{"formula": "LiAuCl2", "sg": "P42/mbc", "xc": "r²SCANh", "formation enthalpy [eV/atom]": -1.16}
{"formula": "InO5Ra2Y", "sg": "P21/m", "xc": "r²SCAN", "net magnetic moment μ [μB/atom]": 0.00}
{"formula": "P2Re4Sr", "sg": "Cmmm", "xc": "r²SCAN", "formation enthalpy [eV/atom]": -0.49}
{"formula": "lithium persulfide", "sg": "Pnma", "xc": "r²SCAN", "net magnetic moment μ [μB/atom]": 0.00}